DFT results

Li2AgAsS4 (space group I-42m, no. 121), +3% isotropic strain within the (100) plane / DFT-PBEsol / volume: 20.7 Å^3/atom
BeCu2 (space group I4/mmm, no. 139) / AM05 / lowest optical-branch frequency at the BZ center (negative for an imaginary mode): 190.5 1/cm
MgZn3Se2Te2 (space group P3m1), at 6 GPa / PBEsol+U+D3(BJ)+SOC / volume: 23.3 Å^3/atom
LaInO3 (space group R-3c) / DFT-PBEsol / enthalpy of formation: -2.53 eV/atom
Ge5Si3C6 (space group Cm, no. 8) / MS-PBEl (remark: doubtful: it includes the strain energy of another functional's geometry) / enthalpy of formation: 0.45 eV/atom
BaCaNi (space group P2_1/m, no. 11) / GAM / volume: 36.2 Å^3/atom
LaInGe (space group C2/m) / DFT-PBEsol / calculated E_g: 0.00 eV
InAl3P3Sb (space group P3m1, no. 156), at the lattice parameters of InGa3P3Sb / r²SCAN+rVV10 / calculated minimum direct band gap: 0.797 eV
Ag2VPO6 (space group C2/m, no. 12), pressurized to 2 GPa / DFT-PBEsol / mean high-frequency relative permittivity: 5.350 / n_∞ (orientational average): 2.313
Cu3In2FeS6 (space group C2, no. 5) / PBEsol+SOC (remark: not the ground state) / net magnetization: 0.34 μB per atom
IST (space group Immm, no. 71), pressurized to 1 GPa / DFT-r2SCAN / calculated E_g: 0.00 eV
CaPtCN (space group P4/nmm) / DFT-PBEsol / calculated E_g: 0.00 eV
ZrSn2S3Se3 (space group P3m1) / vdW-DF (remark: doubtful: it includes the strain energy of another functional's geometry) / enthalpy of formation: -0.73 eV/atom
BaCF (space group C2/m), +2.4% biaxial strain in the (001) plane, other dimensions held / DFT-r2SCAN / static dielectric constant κ: 9.3
Mg3Sn2Te5 (space group C2/m, no. 12) / M11 / calculated minimum direct band gap: 5.083 eV
FrTlInCl3 (space group Cmmm, no. 65) / DFT-HSE06 (remark: doubtful: it includes the strain energy of another functional's geometry) / E_mix (ref. FrTl2Cl3 and FrIn2Cl3, both I4/mmm): 0.514 meV/atom